Calculated properties

Q: What does TASK on r2SCAN geometries give for SiGe (F-43m) with V on 1.56% of the Ge sites (3.7×10²⁰ cm⁻³) (ordered alloy, periodic array of neutral dopants, at the undoped r2SCAN lattice, no spin-orbit coupling) (remark: not checked against measurements)?
A: The ⟨E⟩ of the spin-majority V d level in the valence band w.r.t. the valence band top is -0.43 eV, the bottom of the majority-spin V d level in the valence band (above the valence band edge) is -0.68 eV, the upper edge of the V d states within the valence band in the majority-spin channel, referred to the VBM is -0.24 eV, the filling of the valence-band majority-spin V d level is 100 % and the share on V of the majority-spin V d level in the valence band is 61 %.

Q: What does DFT (r2SCAN) give for heavily doped Ge (Fd-3m) with V substituting for 1.56% of the host atoms (6.8×10²⁰ cm⁻³) (periodically repeated neutral dopants, lattice constants fixed at the undoped r2SCAN values, no SOC, L-point conduction band edge) (remark: not checked against measurements)?
A: The ⟨E⟩ of the spin-majority V d level in the valence band w.r.t. the valence band top is -0.62 eV, the bottom of the majority-spin V d level in the valence band (above the valence band edge) is -1.19 eV, the upper edge of the V d states within the valence band in the majority-spin channel, referred to the VBM is -0.47 eV, the filling of the valence-band majority-spin V d level is 100 % and the share on V of the majority-spin V d level in the valence band is 59 %.